First-principles data

FeSi (space group P6₃/mmc), started as NiAs type by MACE-MPA-0 (machine-learned potential) → energy relative to the P213 phase 137.2 meV per atom
NiGe (space group P63/mmc) by RPA@r2SCAN → energy relative to the P213 phase -121.0 meV per atom
CO (space group Fm-3m) by r2SCAN50 (remark: doubtful: it includes the strain energy of another functional's geometry) → energy relative to the P213 phase 3568 meV per atom
PtTi (space group P4/mmm) by HISS (remark: doubtful: it includes the strain energy of another functional's geometry) → energy relative to the P213 phase -90.87 meV per atom